Calculated properties

With vdW-DF, we obtain for a neutral Ir-site vacancy (V_{Ir}) in Ca₂IrB (R3m, #160) (calculated in a cell of 28 atoms) an electronic density of states near the Fermi level (within about 0.4 eV) of 0.603 states/eV per atom.

Calculations on TiMo₆ (C2/m, #12) with vdW-DF-C09 yield an electronic density of states near the Fermi level (within about 0.4 eV) of 0.560 states/eV per atom.

With HSE06, we obtain for a neutral Ga-site vacancy (V_{Ga}) (8-fold site) in CaRhGa₃ (I4mm, #107) (calculated in a cell of 25 atoms) an electronic density of states near the Fermi level (within about 0.4 eV) of 0.416 states/eV per atom.

Calculations on a W-on-vanadium substitution (W_{V}) (site 1 of 2) in CaV₃Sb₄ (Fmmm, #69) (1 in every 12 substituted) with mTASK yield an electronic density of states near the Fermi level (within about 0.4 eV) of 0.694 states/eV per atom.